Computed values

Cd5TeS4 (space group R3m), hole carriers / HSE06 + spin-orbit coupling / Seebeck coefficient at 600 K (doping 1e+18 per cm³): 161 μV/K / Seebeck coefficient at 600 K (doping 1e+19 per cm³): 248 μV/K / Seebeck coefficient at 600 K (doping 1e+20 per cm³): 76 μV/K
Ga4SiO8 (space group C2/m), hole carriers / HSE06 + spin-orbit coupling (remark: The holes are so heavy that they may hop rather than move in bands, which the calculation assumes) / Seebeck coefficient at 600 K (doping 1e+18 per cm³): 773 μV/K / Seebeck coefficient at 600 K (doping 1e+19 per cm³): 574 μV/K / Seebeck coefficient at 600 K (doping 1e+20 per cm³): 376 μV/K / Seebeck coefficient at 600 K (doping 1e+21 per cm³): 177 μV/K
BaSrHf2O6 (space group I-42m), conduction-band electrons / HSE06 + spin-orbit coupling / Seebeck coefficient at 600 K (doping 1e+18 per cm³): -591 μV/K / Seebeck coefficient at 600 K (doping 1e+19 per cm³): -394 μV/K / Seebeck coefficient at 600 K (doping 1e+20 per cm³): -211 μV/K / Seebeck coefficient at 600 K (doping 1e+21 per cm³): -85 μV/K
InAl2N3 (space group Cmc21), electrons / r2SCAN + spin-orbit coupling / Seebeck coefficient at 600 K (doping 1e+18 per cm³): -419 μV/K / Seebeck coefficient at 600 K (doping 1e+19 per cm³): -228 μV/K / Seebeck coefficient at 600 K (doping 1e+20 per cm³): -79 μV/K
B32 NaIn, hole carriers / HSE06 + spin-orbit coupling / Seebeck coefficient at 600 K (doping 1e+18 per cm³): -26 μV/K / Seebeck coefficient at 600 K (doping 1e+19 per cm³): -26 μV/K / Seebeck coefficient at 600 K (doping 1e+20 per cm³): -24 μV/K / Seebeck coefficient at 600 K (doping 1e+21 per cm³): 9 μV/K
Ba2Y2O5 (space group P4/mmm), conduction-band electrons / r2SCAN + spin-orbit coupling / Seebeck coefficient at 600 K (doping 1e+18 per cm³): -543 μV/K / Seebeck coefficient at 600 K (doping 1e+19 per cm³): -346 μV/K / Seebeck coefficient at 600 K (doping 1e+20 per cm³): -162 μV/K / Seebeck coefficient at 600 K (doping 1e+21 per cm³): -46 μV/K
beta-metaboric acid, conduction-band electrons / HSE06 + spin-orbit coupling / Seebeck coefficient at 600 K (doping 1e+18 per cm³): -519 μV/K / Seebeck coefficient at 600 K (doping 1e+19 per cm³): -324 μV/K / Seebeck coefficient at 600 K (doping 1e+20 per cm³): -152 μV/K / Seebeck coefficient at 600 K (doping 1e+21 per cm³): -71 μV/K
Sr2TaN3 (space group C2/c), holes / HSE06 + spin-orbit coupling / Seebeck coefficient at 600 K (doping 1e+18 per cm³): 745 μV/K / Seebeck coefficient at 600 K (doping 1e+19 per cm³): 547 μV/K / Seebeck coefficient at 600 K (doping 1e+20 per cm³): 349 μV/K / Seebeck coefficient at 600 K (doping 1e+21 per cm³): 157 μV/K